a-InGaZnO4 at a low density of 5.24 g/cm³, Ga atom (bonded to 4 O; 3.65 Å from the defect) at interstitial H (charge -1; as H on metal; nearest metals Zn at 1.7 Å, Zn at 1.8 Å, Zn at 3.5 Å, Ga at 3.6 Å and In at 3.7 Å) by LAK on r2SCAN geometries (remark: such values missed their lab check; a learned potential made the glass; usually not the lowest form at this charge; includes a lasting rearrangement of the glass) => ⁷¹Ga C_Q 10.1 MHz
gallium zinc oxide (amorphous, 1 Ga per 1 Zn), Ga atom (bonded to 4 O; 3.99 Å from the defect) at interstitial H (charge +1; as a hydroxyl; nearest metals Zn at 2.3 Å, Zn at 2.4 Å, Zn at 2.5 Å, Zn at 2.8 Å and Zn at 3.2 Å) by r²SCAN (remark: such values missed their lab check; a learned potential made the glass) => ⁷¹Ga C_Q -20.3 MHz, asymmetry parameter η of the electric field gradient tensor 0.43
amorphous In-Ga-Zn oxide (In:Ga:Zn = 1:3:2), Ga atom (with a share of the trapped electrons; neighbours O at 1.88, 1.91 and 1.91 Å; nearest metal In at 2.60 Å; 4.47 Å from the defect) at interstitial H (charge -1; as a hydroxyl; nearest metals Zn at 2.4 Å, In at 2.7 Å, Ga at 2.7 Å, Zn at 2.7 Å and In at 2.8 Å) by LAK on r2SCAN geometries (remark: such values missed their lab check; a learned potential made the glass; metals trap two of the electrons, and in HSE06 such forms are almost never as stable as charge +1; includes a lasting rearrangement of the glass) => ⁷¹Ga C_Q -14.2 MHz, asymmetry parameter η of the electric field gradient tensor 0.53
amorphous Ga-Zn oxide (Ga:Zn = 2:1), Ga atom (bonded to 4 O; 3.14 Å from the defect) at an O vacancy (charge +2; the missing O was bonded to 3 Ga; nearest metals Ga at 2.0 Å, Ga at 2.2 Å, Ga at 2.4 Å, Zn at 3.1 Å and Ga at 3.1 Å) by LAK on r2SCAN geometries (remark: such values missed their lab check; a learned potential made the glass) => ⁷¹Ga C_Q 17.3 MHz
amorphous In-Ga-Zn oxide (In:Ga:Zn = 2:2:1), Ga atom (bonded to 6 O; 3.34 Å from the defect) at interstitial H (charge -1; as a hydroxyl; nearest metals Zn at 2.4 Å, In at 2.7 Å, In at 2.8 Å, Ga at 2.9 Å and In at 3.1 Å) by HSE06 on r2SCAN geometries (remark: such values missed their lab check; a learned potential made the glass; metals trap two of the electrons, and in HSE06 such forms are almost never as stable as charge +1) => ⁷¹Ga C_Q 6.8 MHz
amorphous mixed oxide of indium, gallium and zinc in the atomic proportions 1:2:1, Ga atom (bonded to 4 O; 2.96 Å from the defect) at interstitial H (charge +1; as a hydroxyl; nearest metals Ga at 2.5 Å, In at 2.7 Å, Zn at 2.7 Å, In at 2.9 Å and Ga at 2.9 Å) by LAK on r2SCAN geometries (remark: such values missed their lab check; a learned potential made the glass; the sign means little, as η is near 1) => ⁷¹Ga C_Q 17.0 MHz
gallium zinc oxide (amorphous, 1 Ga per 5 Zn), Ga atom (bonded to 5 O; 3.84 Å from the defect) at interstitial H (charge -1; as a hydroxyl; nearest metals Zn at 2.2 Å, Ga at 2.3 Å, Zn at 2.5 Å, Zn at 2.6 Å and Zn at 2.7 Å) by LAK on r2SCAN geometries (remark: such values missed their lab check; a learned potential made the glass; metals trap two of the electrons, and in HSE06 such forms are almost never as stable as charge +1; includes a lasting rearrangement of the glass) => ⁷¹Ga C_Q 5.7 MHz
amorphous mixed oxide of indium, gallium and zinc in the atomic proportions 4:1:1, Ga atom (bonded to 4 O; 2.84 Å from the defect) at interstitial H (charge -1; as a hydroxyl; nearest metals In at 2.6 Å, In at 2.6 Å, Zn at 2.7 Å, In at 2.8 Å and In at 2.8 Å) by HSE06 on r2SCAN geometries (remark: such values missed their lab check; a learned potential made the glass; metals trap two of the electrons, and in HSE06 such forms are almost never as stable as charge +1) => ⁷¹Ga C_Q 10.9 MHz
indium gallium oxide (amorphous, 1 In per 2 Ga), Ga atom (bonded to 5 O; to 6 O without the defect; 3.82 Å from the defect) at an O vacancy (charge +2; the missing O was bonded to 1 In and 2 Ga; nearest metals In at 1.9 Å, Ga at 2.0 Å, Ga at 2.1 Å, In at 3.3 Å and In at 3.4 Å) by r²SCAN (remark: such values missed their lab check; a learned potential made the glass; includes a lasting rearrangement of the glass) => ⁷¹Ga C_Q -20.6 MHz, asymmetry parameter η of the electric field gradient tensor 0.87
amorphous Ga2O3, Ga atom (bonded to 5 O; 2.16 Å from the defect) at an O vacancy (charge +2; the missing O was bonded to 3 Ga; nearest metals Ga at 2.2 Å, Ga at 2.3 Å, Ga at 2.7 Å, Ga at 3.3 Å and Ga at 3.8 Å) by HSE06 on r2SCAN geometries (remark: such values missed their lab check; a learned potential made the glass; the sign means little, as η is near 1) => ⁷¹Ga C_Q 6.6 MHz
indium gallium oxide (amorphous, 1 In per 1 Ga), Ga atom (bonded to 6 O at 1.87 to 2.33 Å), melt-quench model no. 4, without defects by r2SCAN with semicore states (remark: such values missed their lab check; a learned potential made the glass; the sign means little, as η is near 1) => ⁷¹Ga C_Q 16.3 MHz
amorphous mixed oxide of indium, gallium and zinc in the atomic proportions 1:3:6, Ga atom (bonded to 4 O; 3.20 Å from the defect) at an O vacancy holding one H (charge +1; as H on metal; the missing O was bonded to 1 In, 2 Ga and 1 Zn; nearest metals Ga at 1.8 Å, Zn at 1.9 Å, In at 2.6 Å, Ga at 2.9 Å and Ga at 3.3 Å) by r²SCAN (remark: such values missed their lab check; a learned potential made the glass; includes a lasting rearrangement of the glass) => ⁷¹Ga C_Q -20.4 MHz, asymmetry parameter η of the electric field gradient tensor 0.58
indium gallium oxide (amorphous, 3 In per 1 Ga), Ga atom (neighbours O at 1.84, 1.85 and 1.89 Å; H at 1.59 Å; nearest metal In at 2.99 Å; 1.59 Å from the defect) at an O vacancy holding one H (charge +1; as H on metal; the missing O was bonded to 3 In and 1 Ga; nearest metals Ga at 1.8 Å, In at 2.3 Å, In at 2.4 Å, In at 2.8 Å and In at 3.7 Å) by HSE06 on r2SCAN geometries (remark: such values missed their lab check; a learned potential made the glass) => ⁷¹Ga C_Q 22.5 MHz, asymmetry parameter η of the electric field gradient tensor 0.78
indium gallium oxide (amorphous, 1 In per 5 Ga), Ga atom (bonded to 4 O; 3.88 Å from the defect) at an O vacancy holding one H (charge -1; as H on metal; the missing O was bonded to 1 In and 2 Ga; nearest metals Ga at 1.9 Å, In at 2.0 Å, Ga at 2.4 Å, Ga at 3.4 Å and Ga at 3.6 Å) by HSE06 on r2SCAN geometries (remark: such values missed their lab check; a learned potential made the glass; metals trap two of the electrons, and in HSE06 such forms are almost never as stable as charge +1) => ⁷¹Ga C_Q 26.5 MHz
amorphous mixed oxide of indium, gallium and zinc in the atomic proportions 3:1:1, Ga atom (bonded to 4 O; 3.84 Å from the defect) at interstitial H (charge -1; as H on metal; nearest metals In at 1.8 Å, In at 2.2 Å, Ga at 2.6 Å, In at 2.8 Å and In at 3.4 Å) by LAK on r2SCAN geometries (remark: such values missed their lab check; a learned potential made the glass; usually not the lowest form at this charge; includes a lasting rearrangement of the glass) => ⁷¹Ga C_Q 19.4 MHz
gallium zinc oxide (amorphous, 1 Ga per 2 Zn), Ga atom (bonded to 4 O at 1.83 to 1.86 Å), melt-quench model no. 1, without defects by HSE06 on r2SCAN geometries (remark: such values missed their lab check; a learned potential made the glass) => ⁷¹Ga C_Q 6.5 MHz